PBE0-D3(BJ)//ωB97X-D3(BJ) run on dissociative electron attachment to gas-phase BH(OH)2 yielding B(OH)2⁻ + H (remark: not checked against measurements) finished: thermochemical threshold energy at 0 K = 3.99 eV
PBE0-D3(BJ)//ωB97X-D3(BJ) run on gas-phase ion-pair formation e⁻ + SiBr(OMe)2 → SiBr(OMe)⁻ + OCH3⁺ (rearranged) + e⁻ (remark: not checked against measurements) finished: thermochemical threshold energy at 0 K = 9.49 eV